Calculated properties

crystal; system; functional; remark; net Bader charge of the copper atom in the ground state [e]; QTAIM charge of Cu in the presence of the core hole, including the hole's charge [e]
bare Cu(100); "surface Cu atom (bonded to 8 Cu, and to Cl of the adsorbate; level with the adsorbate-free surface's top heavy atom; one of 4 alike) beside reacted MoO2Cl2 (split into ClMoO2 (on Cu) and Cl (on Cu)), coverage 0.99 per nm²"; r2SCAN on r2SCAN+rVV10 geometries; other products may be lower; 0.14; 0.62